First-principles data

We ran DD-PBE0 on HSE06 geometries on a complex of substitutional C and C in an interstitial position in silicon (charge 0, spin 1, about D2d symmetry, nucleus: Si with 4 Si at 2.34 to 2.36 Å, 3.95 Å from the atom with the most spin, mean of 4 alike) (remark: the isotropic part lacks core polarization) and found that its ²⁹Si Fermi contact term is 0.91 MHz and its anisotropic part b of the silicon-29 hyperfine interaction (where A∥ = a + 2b) is -0.15 MHz.